First-principles data

DFT-PBEsol gives the Hf-Au-Zn compound HfAu5Zn4 in #123 (-1% biaxial strain in the (001) plane) a volume of 15.9 Å³/atom. TM gives CeAu2P2 in I4/mmm a volume of 18.2 Å³/atom. MACE-MPA-0 (machine-learned potential) gives BaCa3S4 in Cmmm a formation energy of -2.08 eV/atom. DFT (r2SCAN) gives the rubidium niobium chloride RbNbCl6 in #12 a volume of 29.1 Å³/atom. PBEsol+D3(BJ) gives AsSe2 in C2/m a volume of 22.5 Å³/atom. DFT-PBEsol gives the Zr-Bi compound Zr5Bi in #65 (remark: without LO-TO splitting) a highest zone-center phonon of 205 cm-1. SCAN gives epsilon1-copper germanide a density of states within about 0.4 eV of the Fermi level of 0.262 states/eV per atom. DFT-PBEsol predicts that ordered Sn0.25Ge0.75Te in #47 (remark: without LO-TO splitting) has a highest zone-center phonon of 137 cm-1. EAM (force field) gives the Mg-Ti-Fe compound MgTi3Fe4 in #166 a shear modulus (Hill average) of 49.18 GPa, a Young's modulus (Hill average) of 131.9 GPa, an elastic constant C11 of 229.9 GPa, an elastic constant C12 of 105.0 GPa, an elastic constant C13 of 81.56 GPa and an elastic constant C33 of 252.8 GPa. DFT-PBEsol predicts that Rb2HgSnSe4 in I-42m has an elastic constant C13 of 8.52 GPa, an elastic constant C33 of 59.96 GPa, an elastic constant C44 of 7.72 GPa, a Poisson's ratio (Hill average) of 0.278, a longitudinal speed of sound in a polycrystal of 2.502 km/s and a transverse speed of sound in a polycrystal of 1.388 km/s. r2SCAN+D3(BJ) gives AsSb5 in #8 (-2.4% biaxial strain in the (001) plane) a longest distance from As to its first shell of neighbours of 2.691 Å and a strain normal to the (001) plane of 3.183 %. PET-MAD-S 1.6 (machine-learned potential) gives BaAgAlH6 in F-43m a volume of 13.0 Å³/atom. PET-OMat-S (machine-learned potential) predicts that the Ti-Co-Zn compound Ti2CoZn in #123 has a shear modulus (Hill average) of 34.23 GPa, a Young's modulus (Hill average) of 94.60 GPa, an elastic constant C11 of 171.1 GPa, an elastic constant C12 of 121.3 GPa, an elastic constant C13 of 116.7 GPa and an elastic constant C33 of 154.7 GPa. DFT (r2SCAN) predicts that AuLi8 in I4/mmm has a volume of 17.6 Å³/atom. hybrid DFT (HSE06) predicts that the potassium palladium cobalt sulfide K2Pd2CoS4 in #69 (spins ferromagnetic) has a magnetic moment of 0.11 μB/atom. r2SCAN+D3(BJ) predicts that anti-rutile dititanium nitride (-4.5% uniaxial strain along [001], other dimensions held) has a density of states within about 0.2 eV of the Fermi level of 0.425 states/eV per atom, an energy relative to the unstrained cell of 40.25 meV/atom and a uniaxial stress, positive in tension of -24.80 GPa. r2SCAN+D3(BJ) predicts that ordered In0.25Ga0.75BSe2 in #156 has a volume of 20.5 Å³/atom. r2SCAN+SOC gives TiAl2 in P6422 a density of states within about 0.2 eV of the Fermi level of 1.139 states/eV per atom. hybrid DFT (HSE06) gives ordered In0.2Al0.8As0.8Sb0.2 in #160 (+1% biaxial strain in the (0001) plane, other dimensions held) a theoretical smallest direct gap of 1.241 eV, a hole mass (harmonic mean over directions) of 0.257 m_e, an energy relative to the unstrained cell of 2.480 meV/atom and a mean in-plane stress, positive in tension of 1.580 GPa. DFT (r2SCAN) predicts that Cs3KF4 in R3m has an electron effective mass of 0.47 m_e. SCAN predicts that TiMoReSe6 in Cm (-1.2% biaxial strain in the (010) plane) has a theoretical band gap of 0.00 eV. DFT-PBEsol predicts that HfCrRuAl in F-43m (+0.8% biaxial strain in the (111) plane) (remark: doubtful: the k-mesh, or the interpolation on it, may be too coarse) has a magnetic moment of 0.75 μB/atom. HSE06@PBE predicts that the hafnium tin platinum sulfide HfSnPt2S8 in #10 has a theoretical smallest direct gap of 1.955 eV. DFT-PBEsol predicts that ScMnSi in P4/nmm has a volume of 15.5 Å³/atom. DFT-PBEsol predicts that the Hf-Mn compound Hf4Mn in #72 has a magnetic moment of 0.13 μB/atom. SevenNet-0 (machine-learned potential) predicts that the Pd-Ag-Hg compound Pd4Ag2Hg in #71 has a formation energy of -0.09 eV/atom. DFT (r2SCAN) predicts that the Mn-Ir compound Mn2Ir in #12 (at 3 GPa) has a volume of 11.7 Å³/atom. hybrid DFT (HSE06) predicts that Sr2YScCu4Zn4 in #12 has a theoretical band gap of 0.00 eV. DFT (r2SCAN) predicts that chi-WCo3 has a formation energy of 0.08 eV/atom. DFT (LDA) predicts that rock-salt InN in Fm-3m has a bulk modulus of 189 GPa. Experimentally, it has a bulk modulus of 163 GPa (rock-salt, high-pressure phase, zero-pressure value, energy-dispersive XRD). DFT-PBEsol gives the Hf-Cd-Bi compound Hf6CdBi2 in #189 a bulk modulus of 115 GPa. DFT-PBEsol predicts that the titanium cobalt germanide TiCoGe in #189 (+1.6% uniaxial strain along [0001]) has a lattice constant a of 6.054 Å, a lattice constant c of 3.780 Å, a density of 7.451 g/cm³, a mean distance to the nearest neighbour of 2.438 Å, a shortest distance from Co to its first shell of neighbours of 2.350 Å and a longest distance from Co to its first shell of neighbours of 2.969 Å. In experiments on unstrained TiCoGe (Fe2P type, P-62m), a = 6.222, c = 3.728 Å.